Ca6YMn(BO3)6 [P-1] by r²SCAN+U => mass per unit volume 3.33 g cm⁻³, decomposition energy ΔE$_d$ (compound minus competing phases) 37 meV atom⁻¹
WGeAs [C2/m, No. 12] by r²SCAN => mass per unit volume 10.85 g cm⁻³, decomposition energy ΔE$_d$ (compound minus competing phases) 37 meV atom⁻¹, cohesion energy 4.92 eV/atom, total DOS at the Fermi energy 0.18 per eV per atom
MgGaF$_5$ [C2/c, No. 15] by r²SCAN => mass per unit volume 3.80 g cm⁻³, decomposition energy ΔE$_d$ (compound minus competing phases) 66 meV atom⁻¹, cohesion energy 4.51 eV/atom
MgFeCr$_4$O$_8$ [F$\bar{4}$3m, No. 216] by r²SCAN+U => mass per unit volume 4.71 g cm⁻³, decomposition energy ΔE$_d$ (compound minus competing phases) 2 meV atom⁻¹
ordered Sn$_{0.25}$Si$_{0.75}$O$_2$ [P3$_2$21, No. 154] by r²SCAN => mass per unit volume 3.32 g cm⁻³, decomposition energy ΔE$_d$ (compound minus competing phases) 116 meV atom⁻¹, cohesion energy 5.95 eV/atom
La$_3$MgN [Pm$\bar{3}$m, No. 221] by r²SCAN => mass per unit volume 5.44 g cm⁻³, decomposition energy ΔE$_d$ (compound minus competing phases) -33 meV atom⁻¹, cohesion energy 4.37 eV/atom, total DOS at the Fermi energy 0.86 per eV per atom
AgGaSnS$_4$ [I$\bar{4}$, No. 82] by r²SCAN => mass per unit volume 4.15 g cm⁻³, decomposition energy ΔE$_d$ (compound minus competing phases) 26 meV atom⁻¹, cohesion energy 3.52 eV/atom
GdMoB$_4$ [Pbam, No. 55] by r²SCAN => mass per unit volume 7.64 g cm⁻³, decomposition energy ΔE$_d$ (compound minus competing phases) -33 meV atom⁻¹, cohesion energy 6.36 eV/atom